Calculated properties

Task: estimate the PBE+D3(BJ) result for a two-dimensional crystal of tungsten disulfide (parallel bilayer, S-on-S stacking).
Answer: E_vac − E_VBM 5.5 eV

Q: What does PBE+D3(BJ) give for a two-dimensional crystal of MoSSe (2L, θ = 180°, S atop Se) (remark: doubtful)?
A: The conduction band minimum below the vacuum level is 3.6 eV.

Task: estimate the GGA-PBE result for matlockite-type BaFBr (P4/nmm).
Answer: hole eff. mass (directional harmonic avg.) 1.086 m₀

Task: estimate the GGA-PBEsol result for trigonal SnFe3Mn3Ge (P3m1) (m/n superlattice, m = 2, n = 2).
Answer: largest atomic spin magnetic moment 1.836 μ_B

Task: estimate the GGA-PBE result for tetragonal vanadium disulfide (I-42d).
Answer: V/N 25 Å³ per atom

Task: estimate the GGA-PBE result for triclinic Ni2RuPtSi2Ge2 (P1) (m/n superlattice, m = 2, n = 2).
Answer: mass density 9.010 g/cc, mean NN distance 2.378 angstrom, cell parameter a 5.516 angstrom, cell length b 6.245 angstrom, unit cell dimension c 6.580 angstrom and average distance from Si to its 8 nearest neighbors 2.499 angstrom

Task: estimate the GGA-PBE result for 2H-aluminum phosphide.
Answer: cell parameter a 3.886 angstrom, unit cell dimension c 6.379 angstrom, mass density 2.307 g/cc, mean NN distance 2.382 angstrom and average distance from Al to its 4 nearest neighbors 2.384 angstrom
Experimentally, AlP (zincblende, F-43m) has a density of 2.401 g/cm³.

Task: estimate the DFT-LDA result for trigonal NiMnCd2O4 (P3m1) (m/n superlattice, m = 1, n = 1) (remark: not the ground state).
Answer: V/N 13 Å³ per atom

Q: What does rev-vdW-DF2 give for a two-dimensional crystal of Bi2SeTe2 (2L, θ = 180°, Te atop Se)?
A: The cell parameter a is 4.307 angstrom, the mean NN distance is 3.034 angstrom, the z_max − z_min of the atomic positions is 18.67 angstrom and the vertical separation of the two layer centers is 11.20 angstrom.

Task: estimate the PBE+D3(BJ) result for a two-dimensional crystal of Sb2SeTe2.
Answer: cell parameter a 4.159 angstrom, mean NN distance 2.947 angstrom and z_max − z_min of the atomic positions 7.286 angstrom

Task: estimate the PBE+U result for alpha-ferrous sulfate.
Answer: magnetization M 0.7 μB per atom

Q: What does GGA-PBEsol give for HfVO4 (I-4m2)?
A: The largest atomic spin magnetic moment is 0.993 μ_B.

Q: What does GGA-PBEsol give for hexagonal ordered MnSb0.5As0.5 (P-6m2) (m/n superlattice, m = 3, n = 3)?
A: The mass density is 7.604 g/cc, the mean NN distance is 2.547 angstrom, the cell parameter a is 3.743 angstrom, the unit cell dimension c is 16.55 angstrom, the average distance from Sb to its 6 nearest neighbors is 2.616 angstrom and the average distance from As to its 6 nearest neighbors is 2.514 angstrom.

Q: What does PBE+D3(BJ) give for a sheet of TaS2 (two layers, turned 180°, S over Ta)?
A: The electron work function is 6.0 eV.

Task: estimate the PBE+D3(BJ) result for monoclinic Sn3HfSe4S4 (Cm) (m/n superlattice, m = 2, n = 2).
Answer: calculated band-gap energy 0.0 eV

Task: estimate the rSCAN result for cubic trivanadium silicide (remark: doubtful).
Answer: DOS within ~0.4 eV of EF 1.098 states/eV per atom

Task: estimate the SevenNet-l3i5 (machine-learned potential) result for orthorhombic W2Ta2GeSi7 (Imm2) (m/n superlattice, m = 1, n = 1).
Answer: Debye temperature ΘD from the average sound velocity 423.5 K

Task: estimate the DFT-LDA result for a two-dimensional crystal of Al2GeI2 (2L, θ = 180°, I atop Al).
Answer: calculated band-gap energy 0.0 eV

Task: estimate the r2SCAN+SOC result for monoclinic Mo2NbTi (C2/m) (remark: doubtful: it includes the strain energy of another functional's geometry).
Answer: formation energy from the elements -0.1 eV/atom

Q: What does GGA-PBEsol give for monoclinic ZrHfCN (Pm) (m/n superlattice, m = 2, n = 2)?
A: The DOS within ~0.4 eV of EF is 0.248 states/eV per atom.

Q: What does HSE06@PBE give for a two-dimensional crystal of indium monosulfide?
A: The E_vac − E_VBM is 6.9 eV.

Q: What does GGA-PBE give for Ru2NiPtGeSi3 (Pm) (1 + 1 superlattice)?
A: The average distance from Pt to its 6 nearest neighbors is 2.515 angstrom and the average distance from Ni to its 6 nearest neighbors is 2.459 angstrom.

Q: What does PBE+D3(BJ) give for monoclinic ZrHfSeSTe2 (Pm) (m/n superlattice, m = 1, n = 1)?
A: The mass density is 6.811 g/cc, the mean NN distance is 2.689 angstrom, the cell parameter a is 6.527 angstrom, the cell length b is 3.771 angstrom, the unit cell dimension c is 12.60 angstrom and the lattice parameter β (conventional cell) is 90.02 degrees.

Q: What does GGA-PBEsol give for orthorhombic BiLa2K2Sb (Pmm2) (m/n superlattice, m = 2, n = 2)?
A: The V/N is 36 Å³ per atom.